With r²SCAN, we obtain for phenacite-type lithium tungstate a per-atom electron population of the occupied W(5d) states of 3.2, a tungsten 5d band centre (filled states only, valence band top at zero) of -3.22 eV, a per-atom electron population of the occupied O(2p) states of 4.9 and an oxygen 2p band centre (filled states only, valence band top at zero) of -1.65 eV. With r²SCAN, we obtain for HfZr2NiIr2Ga3 in Amm2 a resistivity–mean free path product along the worst axis of 113 ×10⁻¹⁶ Ω m². With r2SCAN shifted to the HSE06 gap with spin–orbit coupling, we obtain for RbK2IF8 in I-4m2 a photon energy at which the direct absorption coefficient reaches 1 μm⁻¹ of 5.07 eV, a calculated blueshift of the absorption onset from the bandgap of 0.11 eV, a photon energy at which the direct absorption coefficient reaches 10 μm⁻¹ of 5.07 eV, an α_dir(589 nm) of 0.00 per μm and a limiting efficiency of a 0.5-micrometre-thick solar cell based on the direct absorption spectrum of 0.0 %. With r²SCAN, we obtain for VPd6Cu2 in C2/m an average volume per atom of 14.1 Å³/atom.